Relaxed structures from a DFT study of an O vacancy near the interface of SiO2 on the polar faces of 4H-SiC (model 3)

They can include metastable forms and reference structures, such as a clean host or a free molecule. Learned potentials proposed many of the starting structures, and made any amorphous part.

A periodic cell (C91H8O61Si119, charge -1, net moment 1 μB), relaxed in r2SCAN:
279
Lattice="11.0972 0 0 -0.4268 11.089 0 -0.2774 0.1456 26.3739" pbc="T T T"
C 4.121 4.51 0.61
C 3.272 7.495 0.577
C 0.037 0.061 0.734
C 8.03 0.8 0.656
C 5.026 1.535 0.687
C 1.958 2.193 0.739
C 10.128 3.021 0.713
C 7.128 3.775 0.661
C 1.153 5.23 0.733
C 6.311 6.719 0.748
C 5.507 9.656 0.665
C 9.295 5.975 0.775
C 0.331 8.181 0.778
C 8.509 8.993 0.806
C 2.413 10.418 0.828
Si 3.714 2.762 1.228
Si 9.77 1.272 1.261
Si 6.735 2.037 1.296
Si 0.725 3.506 1.323
Si 8.845 4.25 1.305
Si 5.848 4.992 1.299
Si 2.863 5.751 1.261
Si 8.028 7.213 1.33
Si 5.01 7.951 1.288
Si 4.187 10.893 1.271
Si -0.107 6.464 1.354
Si 2.027 8.665 1.363
Si 10.228 9.454 1.394
Si 7.173 10.194 1.355
Si 1.623 0.552 1.607
C 9.729 1.281 3.186
C 6.726 2.027 3.185
C 3.722 2.765 3.154
C 0.746 3.503 3.215
C 8.854 4.241 3.199
C 5.859 4.986 3.185
C 2.883 5.737 3.17
C -0.098 6.464 3.237
C 8.017 7.221 3.215
C 5.009 7.946 3.185
C 2.038 8.67 3.249
C 7.165 10.168 3.227
C 4.168 10.893 3.186
C 10.177 9.43 3.27
C 1.614 0.548 3.396
Si 6.301 0.302 3.838
Si 8.439 2.513 3.826
Si 5.437 3.26 3.811
Si 2.458 4.005 3.82
Si 10.564 4.74 3.85
Si 7.577 5.479 3.828
Si 4.583 6.22 3.824
Si 6.723 8.437 3.838
Si 3.343 1.052 3.877
Si 0.311 1.797 3.896
Si 1.609 6.948 3.864
Si 9.726 7.7 3.869
Si 3.742 9.173 3.852
Si 0.767 9.89 3.936
Si 8.88 10.657 3.863
C 6.302 0.295 5.729
C 8.438 2.513 5.723
C 5.444 3.256 5.709
C 2.463 4 5.722
C 10.573 4.74 5.742
C 7.58 5.476 5.722
C 4.588 6.217 5.718
C 6.723 8.429 5.73
C 3.741 9.174 5.745
C 3.331 1.045 5.76
C 0.322 1.788 5.774
C 1.612 6.951 5.753
C 9.721 7.696 5.758
C 0.762 9.902 5.806
C 8.871 10.648 5.753
Si 6.726 2.022 6.346
Si 5.868 4.984 6.344
Si 1.612 0.553 6.401
Si 9.715 1.285 6.379
Si 3.743 2.773 6.364
Si 0.759 3.514 6.38
Si 8.866 4.243 6.352
Si 2.889 5.721 6.371
Si -0.094 6.464 6.384
Si 8.01 7.2 6.363
Si 5.016 7.936 6.366
Si 2.043 8.669 6.405
Si 10.145 9.415 6.407
Si 7.158 10.149 6.365
Si 4.173 10.894 6.378
C 9.719 1.278 8.25
C 6.724 2.015 8.224
C 3.737 2.769 8.242
C 8.875 4.244 8.23
C 5.866 4.981 8.226
C 8.017 7.199 8.242
C 7.159 10.138 8.248
C 1.608 0.551 8.288
C 0.764 3.51 8.265
C 2.886 5.72 8.257
C -0.087 6.471 8.27
C 5.014 7.93 8.25
C 2.038 8.671 8.289
C 10.147 9.416 8.293
C 4.166 10.889 8.255
Si 7.159 3.749 8.835
Si 10.991 0.054 8.93
Si 8.013 0.779 8.864
Si 5.007 1.532 8.872
Si 2.044 2.28 8.919
Si 10.15 2.999 8.876
Si 4.156 4.484 8.888
Si 1.184 5.235 8.913
Si 9.302 5.975 8.88
Si 6.311 6.708 8.866
Si 3.31 7.435 8.921
Si 0.332 8.192 8.945
Si 8.445 8.912 8.918
Si 5.448 9.654 8.884
Si 2.461 10.399 8.916
C 8.008 0.765 10.733
C 7.165 3.749 10.695
C 6.32 6.707 10.739
C -0.113 0.059 10.832
C 4.998 1.528 10.75
C 2.049 2.284 10.818
C 10.153 2.987 10.751
C 4.149 4.482 10.775
C 1.179 5.235 10.807
C 9.32 5.977 10.761
C 3.302 7.427 10.823
C 8.455 8.899 10.823
C 5.445 9.645 10.763
C 2.457 10.401 10.802
C 0.338 8.204 10.858
Si 6.724 2.014 11.287
Si 8.884 4.24 11.315
Si 5.876 4.979 11.31
Si 1.608 0.554 11.445
Si 9.675 1.287 11.437
Si 0.746 3.507 11.421
Si 8.026 7.153 11.436
Si 5.026 7.913 11.391
Si 7.156 10.132 11.39
Si 4.17 10.886 11.399
Si 3.763 2.77 11.478
Si 2.876 5.696 11.477
Si -0.082 6.473 11.466
Si 2.053 8.694 11.496
Si 10.149 9.432 11.517
C 6.721 1.993 13.094
C 8.912 4.249 13.134
C 5.86 4.982 13.124
C 1.606 0.584 13.303
C 0.718 3.511 13.294
C 5.034 7.877 13.259
C 7.143 10.108 13.261
C 4.19 10.88 13.272
C 9.624 1.298 13.362
C 3.797 2.77 13.441
C 2.87 5.672 13.427
C -0.059 6.481 13.38
C 8.031 7.104 13.358
C 2.085 8.718 13.413
C 10.15 9.453 13.456
Si 6.318 0.328 13.774
Si 6.745 8.348 13.844
Si 0.262 1.782 13.868
Si 8.29 2.648 13.864
Si 5.644 3.292 13.89
Si 10.527 4.748 13.893
Si 7.541 5.26 13.882
Si 4.633 6.137 13.861
Si 3.346 1.009 13.965
Si 1.658 6.999 14.025
Si 9.721 7.685 14.009
Si 3.853 9.16 13.96
Si 8.788 10.655 13.999
Si 2.401 3.903 14.052
Si 0.804 9.999 14.098
C 7.165 3.724 15.109
O 6.452 0.554 15.387
O 0.131 1.866 15.473
O 10.222 4.807 15.52
O 4.846 5.937 15.476
H 9.704 7.651 15.491
O 6.722 8.243 15.469
O 3.388 0.836 15.552
O 4.252 9.118 15.58
O 8.461 10.678 15.632
O 2.086 3.634 15.675
O 1.789 7.188 15.658
O 0.961 10.228 15.692
H 7.171 3.719 16.194
Si 7.115 11.103 16.45
Si 5.562 8.742 16.492
Si 1.115 2.57 16.554
Si 2.135 11.055 16.81
Si 10.563 4.835 17.101
Si 4.702 6.053 17.072
Si 1.858 6.785 17.221
O 6.318 9.944 17.279
O 1.807 1.416 17.389
O 7.905 1.209 17.461
O 0.088 3.409 17.515
O 0.583 5.895 17.491
O 3.172 5.904 17.508
O 5.235 7.527 17.508
O 5.496 4.86 17.8
O 9.349 5.41 18.03
O 1.812 7.891 18.397
Si 7.591 1.667 18.954
O 7.002 3.169 19.027
Si 5.702 4.113 19.212
Si 9.631 6.224 19.426
O 10.505 7.604 19.426
O 6.546 0.656 19.686
O 4.434 3.218 19.668
Si 0.89 8.232 19.683
O 8.987 1.633 19.782
O 1.003 9.851 19.847
O 8.172 6.653 19.967
O 3.727 9.647 20.018
O 2.954 1.048 20.123
O 5.97 5.235 20.346
O 10.412 5.15 20.38
Si 2.375 10.538 20.439
O 5.882 7.9 20.459
Si 3.832 2.229 20.805
Si 6.77 6.578 20.75
Si 4.769 8.929 21.048
O 1.406 7.653 21.136
Si 6.279 0.586 21.29
Si 9.04 1.691 21.386
O 5.031 1.537 21.658
Si 10.339 4.479 21.841
O 5.594 10.147 21.764
O 2.97 3.081 21.866
O 9.384 3.183 21.863
O 10.131 0.668 21.993
O 7.602 1.215 21.988
O 2.749 5.699 22.117
O 3.884 8.053 22.078
O 7.117 6.446 22.337
Si 2.478 7.287 22.289
O 0.67 4.111 22.477
Si 2.266 4.269 22.678
O 9.632 5.556 22.799
O 8.74 9.649 23.247
Si 8.236 6.024 23.412
Si 9.504 11.069 23.431
O 2.019 7.617 23.853
O -0.126 11.027 24.105
O 2.65 4.236 24.269
O 8.666 7.293 24.301
Si 8.06 8.756 24.412
O 9.035 0.841 24.458
O 7.701 4.957 24.474
O 6.454 8.636 24.519
O 5.24 4.104 24.611
O 7.159 2.453 24.65
O 3.962 9.128 24.68
O 5.958 11.124 24.659
O 4.089 6.418 24.759
Si 3.171 7.745 25.038
Si 3.903 4.839 25.123
Si 7.596 1.009 25.177
Si 6.735 3.89 25.182
Si 5.385 9.692 25.183
Si 0.824 0.397 25.552
O 1.366 1.971 25.693
O 8.549 9.449 25.782
O 1.746 10.552 25.777
H 4.752 1.664 25.962
H 9.885 3.188 25.989
H 0.827 5.369 26.008
H 6.053 6.86 26.027
H 9.052 6.137 26.06
H 0.055 8.338 26.054

A periodic cell (C91H8O61Si119, charge -1, net moment 1 μB), relaxed in r2SCAN:
279
Lattice="11.0972 0 0 -0.4268 11.089 0 -0.2774 0.1456 26.3739" pbc="T T T"
C 4.101 4.5 0.571
C 3.262 7.491 0.551
C 0.03 0.058 0.735
C 8.022 0.797 0.655
C 5.019 1.531 0.687
C 1.949 2.189 0.744
C 10.12 3.017 0.718
C 7.121 3.772 0.655
C 1.141 5.224 0.731
C 6.301 6.715 0.739
C 5.498 9.653 0.655
C 9.287 5.971 0.774
C 0.323 8.176 0.779
C 8.503 8.989 0.806
C 2.406 10.415 0.827
Si 3.705 2.758 1.224
Si 2.854 5.745 1.245
Si 9.763 1.268 1.266
Si 6.727 2.035 1.299
Si 0.716 3.502 1.331
Si 8.837 4.247 1.309
Si 5.833 4.987 1.284
Si 8.019 7.208 1.33
Si 5 7.946 1.278
Si 4.18 10.89 1.273
Si -0.116 6.459 1.358
Si 2.022 8.66 1.357
Si 10.222 9.45 1.399
Si 7.165 10.19 1.355
Si 1.616 0.547 1.611
C 9.725 1.277 3.19
C 6.722 2.025 3.187
C 3.717 2.764 3.153
C 0.741 3.499 3.221
C 8.848 4.238 3.203
C 5.85 4.981 3.176
C 2.879 5.732 3.161
C -0.104 6.459 3.241
C 8.01 7.217 3.215
C 5.002 7.942 3.179
C 2.036 8.665 3.245
C 7.16 10.165 3.226
C 4.164 10.889 3.187
C 10.173 9.426 3.273
C 1.61 0.544 3.399
Si 6.296 0.3 3.842
Si 8.434 2.51 3.833
Si 5.431 3.257 3.814
Si 2.454 4.003 3.824
Si 7.569 5.475 3.83
Si 4.577 6.216 3.823
Si 6.718 8.432 3.84
Si 3.34 1.049 3.881
Si 0.307 1.793 3.904
Si 10.559 4.736 3.858
Si 1.606 6.943 3.866
Si 9.721 7.695 3.875
Si 3.739 9.168 3.854
Si 0.765 9.885 3.939
Si 8.875 10.653 3.868
C 6.3 0.293 5.733
C 8.437 2.508 5.73
C 5.442 3.254 5.713
C 2.462 3.997 5.729
C 7.576 5.471 5.726
C 4.587 6.213 5.721
C 6.721 8.424 5.733
C 3.741 9.169 5.749
C 3.33 1.043 5.766
C 0.322 1.783 5.782
C 10.572 4.735 5.75
C 1.612 6.946 5.759
C 9.72 7.691 5.764
C 0.765 9.897 5.809
C 8.87 10.645 5.758
Si 1.614 0.548 6.41
Si 9.715 1.281 6.389
Si 6.724 2.02 6.356
Si 3.742 2.771 6.377
Si 0.758 3.509 6.393
Si 8.863 4.239 6.363
Si 5.866 4.98 6.355
Si 2.89 5.716 6.383
Si -0.095 6.46 6.395
Si 8.008 7.195 6.372
Si 5.016 7.931 6.375
Si 2.043 8.665 6.414
Si 10.147 9.411 6.413
Si 7.156 10.146 6.37
Si 4.173 10.89 6.386
C 6.724 2.015 8.235
C 8.875 4.241 8.239
C 5.868 4.977 8.238
C 7.16 10.136 8.249
C 1.613 0.546 8.3
C 9.724 1.275 8.262
C 3.738 2.766 8.257
C 0.766 3.504 8.28
C 2.891 5.714 8.273
C -0.085 6.466 8.282
C 8.018 7.196 8.253
C 5.015 7.925 8.261
C 2.042 8.666 8.301
C 10.156 9.414 8.296
C 4.166 10.884 8.265
Si 10.998 0.05 8.943
Si 8.015 0.776 8.868
Si 5.008 1.528 8.886
Si 2.047 2.272 8.938
Si 10.148 3 8.896
Si 7.162 3.75 8.856
Si 4.164 4.479 8.913
Si 1.186 5.229 8.927
Si 9.303 5.968 8.898
Si 6.312 6.701 8.886
Si 3.313 7.43 8.936
Si 8.453 8.916 8.919
Si 5.45 9.65 8.893
Si 2.463 10.393 8.932
Si 0.335 8.188 8.956
C 8.014 0.764 10.731
C 7.17 3.749 10.716
C 5 1.52 10.764
C 2.054 2.272 10.845
C 10.15 2.991 10.774
C 4.162 4.474 10.809
C 1.184 5.228 10.821
C 9.322 5.97 10.776
C 6.323 6.701 10.759
C 3.306 7.421 10.844
C 8.471 8.911 10.809
C 5.451 9.641 10.774
C 2.462 10.392 10.827
C 0.345 8.198 10.873
C -0.525 11.146 10.851
Si 6.732 2.013 11.293
Si 9.678 1.284 11.443
Si 0.746 3.502 11.435
Si 8.877 4.243 11.375
Si 5.897 4.972 11.371
Si 8.036 7.169 11.442
Si 5.035 7.907 11.407
Si 7.171 10.133 11.385
Si 4.178 10.879 11.413
Si 1.619 0.544 11.477
Si 3.77 2.759 11.505
Si 2.882 5.684 11.493
Si -0.085 6.464 11.477
Si 2.057 8.682 11.517
Si 10.159 9.43 11.529
C 6.725 1.98 13.088
C 8.907 4.244 13.2
C 5.879 4.965 13.188
C 0.726 3.499 13.312
C 8.049 7.152 13.302
C 5.042 7.876 13.278
C 7.157 10.112 13.252
C 4.197 10.865 13.298
C 1.626 0.565 13.373
C 9.632 1.282 13.352
C 2.873 5.657 13.442
C -0.058 6.474 13.386
C 3.8 2.747 13.487
C 2.094 8.7 13.463
C 10.179 9.451 13.5
Si 6.338 0.322 13.765
Si 6.772 8.349 13.821
Si 0.248 1.776 13.863
Si 8.277 2.627 13.91
Si 5.674 3.264 13.948
Si 10.526 4.745 13.903
Si 4.647 6.127 13.869
Si 3.378 0.993 13.994
Si 1.651 6.964 14.04
Si 9.703 7.67 14.002
Si 3.872 9.144 13.989
Si 8.797 10.652 13.993
Si 2.404 3.89 14.062
Si 7.554 5.272 14.068
Si 0.826 9.971 14.127
C 7.141 3.555 15.165
O 6.431 0.487 15.388
O 0.103 1.832 15.48
O 10.328 4.821 15.546
O 4.796 5.978 15.49
H 9.675 7.613 15.487
O 6.736 8.287 15.454
O 3.453 0.764 15.631
O 4.234 9.131 15.637
O 8.48 10.677 15.632
O 2.066 3.607 15.706
O 1.754 7.109 15.688
O 1.064 10.185 15.795
H 7.175 3.627 16.244
Si 7.13 11.102 16.438
Si 1.026 2.613 16.542
Si 5.596 8.754 16.493
Si 2.023 11.177 16.741
Si 10.561 4.857 17.131
Si 4.745 6.076 17.079
Si 1.886 6.718 17.244
O 6.341 9.955 17.302
O 7.921 1.231 17.421
O 1.724 1.424 17.38
O 0.008 3.385 17.546
O 5.272 7.548 17.52
O 0.655 5.801 17.62
O 3.229 5.901 17.57
O 5.588 4.896 17.763
O 9.342 5.5 17.997
O 1.826 7.906 18.347
Si 7.62 1.702 18.908
O 7.104 3.23 19.012
Si 2.547 10.617 19.107
Si 5.777 4.143 19.169
O 10.486 7.709 19.331
Si 9.613 6.325 19.389
O 4.502 3.221 19.544
O 6.499 0.753 19.61
Si 0.884 8.297 19.621
O 3.816 9.663 19.61
O 9.002 1.572 19.747
O 1.148 9.909 19.663
O 3.111 0.976 19.894
O 8.158 6.753 19.937
O 5.997 5.255 20.324
O 10.384 5.255 20.352
O 5.833 7.914 20.407
Si 3.836 2.224 20.643
Si 6.757 6.626 20.722
Si 4.697 9.002 20.819
O 1.276 7.719 21.103
Si 6.233 0.653 21.214
Si 9.032 1.688 21.35
O 4.998 1.614 21.604
O 2.89 3.109 21.619
O 5.471 10.21 21.595
O 9.389 3.197 21.759
Si 10.319 4.514 21.781
O 7.574 1.226 21.93
O 3.722 8.232 21.85
O 10.112 0.681 21.994
O 2.734 5.764 22.001
Si 2.418 7.349 22.196
O 7.11 6.494 22.308
O 0.668 4.162 22.385
Si 2.274 4.298 22.525
O 9.596 5.534 22.784
O 8.743 9.652 23.242
Si 8.212 6.037 23.392
Si 9.498 11.076 23.431
O 2.031 7.643 23.784
O 2.697 4.216 24.109
O -0.129 11.04 24.1
O 8.669 7.295 24.284
Si 8.064 8.757 24.409
O 9.024 0.84 24.455
O 7.66 4.98 24.455
O 6.458 8.642 24.508
O 7.171 2.458 24.642
O 5.236 4.082 24.596
O 3.971 9.115 24.644
O 5.95 11.127 24.648
O 4.064 6.403 24.715
Si 3.164 7.74 24.999
Si 3.885 4.818 25.063
Si 7.587 1.011 25.177
Si 6.728 3.89 25.176
Si 5.383 9.691 25.173
Si 0.817 0.401 25.554
O 1.358 1.976 25.694
O 8.549 9.443 25.781
O 1.741 10.556 25.773
H 4.748 1.66 25.962
H 9.88 3.184 25.993
H 0.804 5.36 26.006
H 6.047 6.858 26.018
H 9.045 6.131 26.058
H 0.041 8.333 26.055

A periodic cell (C91H8O61Si119), relaxed in r2SCAN:
279
Lattice="11.0972 0 0 -0.4268 11.089 0 -0.2774 0.1456 26.3739" pbc="T T T"
C 4.1 4.502 0.571
C 3.26 7.493 0.554
C 0.029 0.059 0.737
C 8.021 0.798 0.657
C 5.018 1.533 0.688
C 1.948 2.19 0.746
C 10.119 3.018 0.719
C 7.121 3.774 0.654
C 1.139 5.226 0.732
C 6.3 6.717 0.742
C 5.496 9.655 0.657
C 9.285 5.973 0.776
C 0.321 8.178 0.781
C 8.501 8.99 0.809
C 2.405 10.417 0.831
Si 3.704 2.76 1.222
Si 2.853 5.747 1.242
Si 9.762 1.269 1.265
Si 6.727 2.036 1.296
Si 0.715 3.503 1.329
Si 8.836 4.248 1.307
Si 5.833 4.988 1.281
Si 8.018 7.21 1.33
Si 4.999 7.948 1.278
Si 4.179 10.892 1.272
Si -0.117 6.461 1.357
Si 2.02 8.662 1.357
Si 10.22 9.452 1.398
Si 7.163 10.192 1.354
Si 1.615 0.549 1.612
C 9.723 1.278 3.193
C 6.721 2.026 3.189
C 3.716 2.765 3.155
C 0.74 3.501 3.223
C 8.846 4.239 3.205
C 5.849 4.982 3.178
C 2.877 5.734 3.162
C -0.105 6.461 3.243
C 8.009 7.219 3.219
C 5.001 7.944 3.182
C 2.034 8.667 3.249
C 7.158 10.166 3.229
C 4.163 10.891 3.19
C 10.171 9.428 3.277
C 1.608 0.545 3.403
Si 6.295 0.301 3.841
Si 8.433 2.511 3.83
Si 5.43 3.259 3.811
Si 2.453 4.004 3.82
Si 7.568 5.476 3.827
Si 4.576 6.218 3.819
Si 6.716 8.434 3.838
Si 3.338 1.05 3.879
Si 0.306 1.794 3.902
Si 10.558 4.737 3.854
Si 1.605 6.945 3.862
Si 9.719 7.697 3.873
Si 3.737 9.17 3.852
Si 0.763 9.887 3.939
Si 8.873 10.654 3.867
C 6.299 0.293 5.738
C 8.436 2.509 5.733
C 5.441 3.255 5.716
C 2.461 3.999 5.729
C 7.575 5.473 5.728
C 4.585 6.215 5.722
C 6.719 8.426 5.737
C 3.328 1.044 5.769
C 0.32 1.785 5.785
C 10.571 4.737 5.752
C 1.611 6.949 5.76
C 9.718 7.693 5.767
C 3.739 9.172 5.753
C 0.76 9.899 5.816
C 8.867 10.645 5.762
Si 5.864 4.982 6.348
Si 1.611 0.55 6.408
Si 9.713 1.282 6.386
Si 6.723 2.02 6.351
Si 3.741 2.771 6.37
Si 0.758 3.511 6.386
Si 8.862 4.241 6.356
Si 2.888 5.719 6.375
Si -0.096 6.462 6.389
Si 8.006 7.198 6.367
Si 5.013 7.934 6.371
Si 2.041 8.667 6.411
Si 10.143 9.413 6.414
Si 7.155 10.146 6.371
Si 4.171 10.892 6.384
C 6.723 2.013 8.236
C 8.875 4.242 8.24
C 5.865 4.98 8.239
C 1.61 0.548 8.306
C 9.721 1.274 8.265
C 3.737 2.765 8.257
C 0.767 3.506 8.28
C 2.887 5.718 8.271
C -0.086 6.47 8.283
C 8.016 7.198 8.254
C 5.013 7.929 8.264
C 2.039 8.67 8.305
C 10.149 9.415 8.308
C 7.16 10.135 8.262
C 4.165 10.886 8.271
Si 7.159 3.747 8.841
Si 10.996 0.052 8.944
Si 8.013 0.777 8.87
Si 5.007 1.53 8.883
Si 2.046 2.274 8.933
Si 10.151 2.997 8.882
Si 4.156 4.48 8.898
Si 1.184 5.232 8.919
Si 9.302 5.973 8.885
Si 6.311 6.707 8.875
Si 3.31 7.432 8.931
Si 8.448 8.91 8.928
Si 5.448 9.653 8.893
Si 2.462 10.396 8.93
Si 0.334 8.191 8.954
C 8.011 0.763 10.743
C 7.168 3.748 10.707
C 5.001 1.525 10.771
C 2.052 2.275 10.85
C 10.156 2.985 10.763
C 4.151 4.475 10.796
C 1.181 5.231 10.821
C 9.323 5.976 10.772
C 6.322 6.708 10.756
C 3.304 7.425 10.845
C 8.464 8.899 10.846
C 5.448 9.645 10.782
C 2.461 10.397 10.831
C 0.344 8.203 10.878
C -0.529 11.146 10.863
Si 6.73 2.015 11.296
Si 8.887 4.239 11.32
Si 5.88 4.976 11.32
Si 9.676 1.286 11.441
Si 0.747 3.505 11.429
Si 8.03 7.152 11.446
Si 5.029 7.915 11.404
Si 7.163 10.132 11.398
Si 4.175 10.885 11.416
Si 1.619 0.547 11.479
Si 3.768 2.763 11.496
Si 2.878 5.69 11.486
Si -0.081 6.47 11.471
Si 2.056 8.689 11.514
Si 10.161 9.43 11.537
C 6.727 1.994 13.106
C 8.917 4.25 13.144
C 5.865 4.98 13.137
C 0.721 3.506 13.312
C 5.039 7.882 13.28
C 7.154 10.108 13.272
C 4.198 10.877 13.306
C 1.625 0.574 13.378
C 9.625 1.295 13.366
C 2.875 5.663 13.444
C -0.054 6.48 13.388
C 8.037 7.106 13.376
C 3.804 2.762 13.5
C 2.093 8.712 13.459
C 10.172 9.454 13.512
Si 6.335 0.329 13.782
Si 0.251 1.783 13.872
Si 8.296 2.65 13.873
Si 5.66 3.295 13.913
Si 10.528 4.752 13.896
Si 7.547 5.261 13.894
Si 4.641 6.138 13.867
Si 6.754 8.352 13.855
Si 3.377 1.001 14.008
Si 1.659 6.978 14.04
Si 9.726 7.674 14.033
Si 3.866 9.155 13.991
Si 8.792 10.656 14.013
Si 2.397 3.902 14.07
Si 0.83 9.98 14.139
C 7.18 3.727 15.123
O 6.453 0.551 15.398
O 0.095 1.841 15.484
O 10.245 4.829 15.528
O 4.86 5.968 15.479
H 9.712 7.627 15.516
O 6.725 8.269 15.483
O 3.454 0.777 15.641
O 4.235 9.147 15.634
O 8.472 10.679 15.648
O 2.049 3.622 15.704
O 1.768 7.142 15.679
O 1.066 10.198 15.799
H 7.191 3.725 16.208
Si 5.578 8.76 16.512
Si 7.127 11.12 16.459
Si 1.015 2.624 16.55
Si 2.451 0.1 16.759
Si 10.527 4.87 17.117
Si 4.739 6.069 17.074
Si 1.881 6.721 17.234
O 6.321 9.972 17.299
O 7.927 1.253 17.428
O 1.719 1.441 17.383
O -0.018 3.403 17.529
O 3.214 5.872 17.516
O 5.235 7.551 17.524
O 0.63 5.818 17.557
O 5.587 4.899 17.763
O 9.319 5.519 17.986
O 1.838 7.88 18.361
Si 7.626 1.719 18.924
O 7.106 3.246 19.008
Si 2.547 10.62 19.12
Si 5.773 4.149 19.177
O 10.488 7.703 19.32
Si 9.602 6.328 19.393
O 4.5 3.222 19.538
O 6.504 0.765 19.611
Si 0.884 8.287 19.627
O 3.82 9.671 19.604
O 1.149 9.901 19.652
O 9.008 1.591 19.755
O 3.105 0.982 19.895
O 8.151 6.758 19.943
O 10.377 5.241 20.33
O 5.988 5.264 20.325
O 5.826 7.919 20.406
Si 3.832 2.231 20.646
Si 6.75 6.633 20.732
Si 4.695 9.01 20.823
O 1.268 7.717 21.109
Si 6.234 0.662 21.218
Si 9.036 1.696 21.363
O 4.996 1.621 21.601
O 2.886 3.119 21.613
O 5.472 10.218 21.593
O 9.393 3.204 21.775
Si 10.319 4.524 21.776
O 3.71 8.248 21.849
O 7.574 1.238 21.932
O 10.111 0.679 21.997
O 2.744 5.773 22
Si 2.416 7.354 22.202
O 7.098 6.5 22.316
O 0.67 4.184 22.38
Si 2.276 4.309 22.525
O 9.592 5.563 22.755
O 8.742 9.65 23.246
Si 8.212 6.041 23.391
Si 9.497 11.073 23.435
O 2.027 7.646 23.787
O 2.7 4.22 24.107
O -0.129 11.038 24.102
O 8.663 7.292 24.293
O 7.679 4.966 24.446
Si 8.062 8.757 24.413
O 9.023 0.84 24.457
O 6.455 8.641 24.513
O 7.163 2.455 24.644
O 5.242 4.096 24.593
O 3.967 9.119 24.646
O 5.949 11.126 24.649
O 4.062 6.409 24.718
Si 3.162 7.745 25.001
Si 3.887 4.823 25.061
Si 7.586 1.01 25.177
Si 6.733 3.892 25.172
Si 5.38 9.692 25.174
Si 0.817 0.402 25.554
O 1.357 1.977 25.697
O 8.548 9.445 25.785
O 1.74 10.556 25.778
H 4.747 1.661 25.963
H 9.879 3.185 25.995
H 0.802 5.361 26.007
H 6.046 6.861 26.02
H 9.043 6.134 26.06
H 0.041 8.335 26.057
